| compound | symmetry | functional | calculated band gap [eV] |
|---|---|---|---|
| CaC2 | Pa-3, no. 205 | HSE06 | 4.58 |
| WMoO6 | Pm | HSE06 | 2.83 |
| Fe5O4S | P63/mmc, no. 194 | r2SCAN | 0.00 |
| Cd2TeI2 | R-3m, no. 166 | DD-RSH-CAM with spin-orbit coupling | 0.91 |
| SbOF2 | P-1, no. 2 | HSE06+D3 | 2.55 |
| RbLuZnF6 | Pnma | PBE0 | 8.08 |
| HfGeTe | P4/nmm, no. 129 | r2SCAN+D4 | 0.00 |
| Be7GeN6 | C222, no. 21 | r2SCAN | 3.89 |
| GeSiTe3 | P-3, no. 147 | HSE06 | 1.58 |
| FeAsP | Pmn21 | HSE06 | 1.41 |
| CdIn3AsSe4 | R3m, no. 160 | HSEsol | 1.69 |
| Ca2Hf3Ti3O14 | C2/c | HSE06 | 4.74 |
| Li3MgGeP3 | Cm, no. 8 | TASK | 1.14 |
| CdZnGe2As4 | I-4, no. 82 | HSE06 | 0.79 |
| BaZrTe3 | P63/mmc, no. 194 | HSE06 | 0.00 |
| CuNbMoTe4 | Pbcm, no. 57 | HSE06 | 0.59 |
| Sr4BiO7 | P21, no. 4 | HSE06 | 2.40 |
| LiSi3As3 | Cmc21, no. 36 | HSE06 | 1.19 |
| Ba4HfTi3O12 | I4mm | HSE06 | 3.64 |
| Zn2PdO3 | P-4m2, no. 115 | HSE06 | 1.33 |
| Mg5CdS6 | C2/m, no. 12 | DD-r2SCANH with spin-orbit coupling | 3.79 |
| YTc2 | P63/mmc | r2SCAN | 0.00 |
| Mo4TcSiB2 | I4/mcm, no. 140 | LDA | 0.00 |
| Au3PS4 | I-42m, no. 121 | HSE06 | 0.72 |
| Lu2Hf2N3 | C2/m | r2SCAN | 0.00 |
| RuGaAl | Fdd2, no. 43 | HSE06 | 0.60 |
| InAl4Bi2Sb3 | C2, no. 5 | HSE06+D3 | 1.39 |
| Mg2In4Se3S5 | R3m | DD-r2SCANH with spin-orbit coupling | 2.65 |
| SnP2O7 | P212121 | HSE06 | 5.69 |
| KO2 | C2/c, no. 15 | HSE06+D3 | 2.38 |
| Sr3Hg3Sb4 | I-43d, no. 220 | r2SCANh | 0.66 |
| Sc2O2Te | I4/mmm, no. 139 | HSE06 | 0.55 |